DFT results

crystal, system, method, remark, reaction energy of the ligand's uptake [eV]
amorphous HfOF2, "reaction Hf(NMe2)3* + F* + HNMe2(g) → Hf(NMe2)4* + HF(g) at a top Hf atom (originally bonded to 6 F), 1.39 nm² cell", rev-vdW-DF2//r2SCAN+rVV10, not checked against measurements; one site of one small amorphous model, 1.51
a-ZrF4, "reaction Zr(CH3)3* + F* + Al(CH3)3(g) → Zr(CH3)4* + AlF(CH3)2(g) at a top Zr atom (originally bonded to 6 F), 1.39 nm² supercell", RPBE//r2SCAN+rVV10, not checked against measurements; one site of one small amorphous model, 1.00
BaF2(111), "reaction BaH* + F* + SiH4(g) → BaH2* + SiH3F(g) at a top Ba atom (originally bonded to 7 F), 1.48 nm² supercell", ωB97M-V//r2SCAN+rVV10, not checked against measurements, 1.30
3/4-ML F-covered GaN(0001) (ML = one F per top Ga), "reaction Ga* + F* + HBr(g) → GaBr* + HF(g) at a top Ga atom (originally bonded to 3 N and 3 F), 1.40 nm² supercell", HSE06-D3(BJ)//r2SCAN+rVV10, not checked against measurements; the polar slab has an unscreened field, -0.94